Q: What does hybrid DFT (HSE06) give for nitrogen substituting for oxygen near the interface of amorphous Al2O3 on amorphous InGaZn4O7 (4-coordinated site (all Zn) in amorphous InGaZn4O7, 2.2 Å away from interface 1) (remark: one site in one model; a metastable level; the glass itself may hold the carrier; this method missed its lab check)?
A: The (+1/0) charge transition level above the VBM of amorphous InGaZn4O7 is 0.69 eV, the EC − Et (+1/0, a-InGaZn4O7) is 1.79 eV, the (+1/0) charge transition level above the VBM of amorphous Al2O3 is 0.48 eV and the EC − Et (+1/0, a-Al2O3) is 4.96 eV.

Task: estimate the HISS result for lanthanum substituting for hafnium near the interface of amorphous HfO2 on amorphous InGaZn4O7 (5-coordinated site (all O) in amorphous HfO2, 0.8 Å away from interface 1) (remark: one site in one model; involves a charge at which the stack's own anions bond to each other; the same calculation in HSE06 missed its lab check).
Answer: (+1/-1) charge transition level above the VBM of amorphous InGaZn4O7 2.28 eV